Calculated properties

compound  space group  functional  remark  result
orthorhombic RuVO<sub>4</sub>  Cmmm, No. 65  CHGNet 0.3.0 (machine-learned potential)  doubtful: it relaxed to a cell whose proportions differ from the given one's by over 8%  shear modulus (Hill average) 47.10 GPa; Young's modulus (Hill average) 130.0 GPa; Poisson's ratio (Hill average) 0.380; longitudinal speed of sound in a polycrystal 6.577 km/s; transverse speed of sound in a polycrystal 2.898 km/s; elastic Debye temperature 442.5 K
rhombohedral SrSc<sub>2</sub>TiO<sub>6</sub>  R3, No. 146  MACE-MPA-0 (machine-learned potential)  -  shear modulus (Hill average) 60.90 GPa; Young's modulus (Hill average) 159.1 GPa; elastic constant C11 247.4 GPa; elastic constant C12 111.9 GPa; elastic constant C13 77.70 GPa; elastic constant C33 212.8 GPa